Calculated properties

1. NaCuVF7 [C2/c], transition: Néel: HSE06 fit to orders mean-field Néel temperature T_N from HSE06 energy mapping 53 K, Curie-Weiss temperature from HSE06 energy mapping -38 K, width of the magnon spectrum from mapping HSE06 energies of magnetic orders onto a spin model 29 meV, spin-wave velocity vsw from exchange constants fitted to magnetic orders in HSE06 3.2 km/s
2. LiYTeSe [R3m, no. 160]: r2SCAN+rVV10 theoretical Eg 1.41 eV
3. Y5N4 [R-3m]: r²SCAN V/N 19.1 Å3/atom
4. MgB6H5 (013) [Imma, no. 74]: r²SCAN E_surf 0.28 J m-2
5. LiCr3N4 [P63/mmc, no. 194], non-spin-polarized: r²SCAN V/N 8.0 Å3/atom
6. MgInAsTe [Pmn21]: r2SCAN+rVV10 formation energy -0.66 eV atom⁻¹
7. Zn2Ti3O8 [Cmce, no. 64]: r²SCAN magnetic moment per atom 0.00 μB/atom
8. HfTeSe4 [Cmc21, no. 36]: r2SCAN+rVV10 formation energy -0.76 eV atom⁻¹
9. LaPd2VO6 [P-1, no. 2]: r²SCAN V/N 14.5 Å3/atom
10. Rh2BeSi [Fm-3m, no. 225]: r²SCAN Rh d-band centre (occupied states only) -4.09 eV
11. ScGaHfO5 [P2/m, no. 10]: PET-MAD, harmonic, on a structure that the potential relaxed and DFT didn't MLIP-predicted lowest ω_opt(Γ) (< 0 if imaginary) 41 cm^-1, highest zone-centre mode wavenumber from an ML force field neglecting LO/TO splitting 793 cm^-1, lowest cell-doubling zone-boundary phonon frequency (MLIP, imaginary modes shown as negative) 21 cm^-1, most negative phonon frequency (MLIP, 0 if no imaginary modes) 0 cm^-1, phonon ω_max (MLIP) 804 cm^-1, first moment of the normalised phonon DOS from a machine-learned potential 369 cm^-1
12. RbAu [P63/mmc], (11-24) surface: r²SCAN E_surf 0.18 J m-2
13. Li3Mo4O5N3 [P1, no. 1], non-spin-polarized: r2SCANh theoretical Eg 0.97 eV
14. MnGeTe3 [R-3, no. 148]: r²SCAN ρ_calc 5.70 g cm⁻³, E_hull (compound itself excluded from the hull) 2 meV/atom, cohesive energy 3.05 eV atom⁻¹, density of states at the Fermi energy 0.42 per eV per atom
15. Zn3Bi [P-3, no. 147]: r2SCAN+rVV10 ρ_calc 8.55 g cm⁻³, E_hull (compound itself excluded from the hull) 8 meV/atom, cohesive energy 1.89 eV atom⁻¹, density of states at the Fermi energy 0.18 per eV per atom
16. K15Zr8ClO24 [P1, no. 1]: HSE magnetic moment per atom 0.00 μB/atom
17. CrCoNiCuH4 (213) [I-4m2, no. 119]: r²SCAN E_surf 1.02 J m-2
18. YNi2Al3 (21-30) [P6/mmm, no. 191], non-spin-polarized: r²SCAN E_surf 1.78 J m-2
19. LaZr3N5 [C2/m, no. 12]: r²SCAN V/N 13.6 Å3/atom
20. Cr5B3 (310) [I4/mcm, no. 140], non-spin-polarized: r²SCAN E_surf 3.86 J m-2
21. MgAlGeN3 [P21, no. 4]: r²SCAN formation energy -1.03 eV atom⁻¹
22. SrScRhS4 [R3m, no. 160]: r²SCAN formation energy -1.53 eV atom⁻¹
23. HfAuGa [Pnma, no. 62]: r²SCAN modulus of rigidity (G) 73 GPa, elastic modulus 189 GPa
24. LiCa2Mn2P3 [P63/mmc, no. 194]: r²SCAN V/N 19.6 Å3/atom